DFT results

- SnSi5Ge6 (P-4m2): DFT (PBEsol) (remark: doubtful: the gap is so narrow that the bands may be inverted) electron effective mass m* 0.27 m_e
- orthorhombic MnSiN2 (Pna21): DFT (PBE) largest single-site spin moment (m_max) 3.849 μB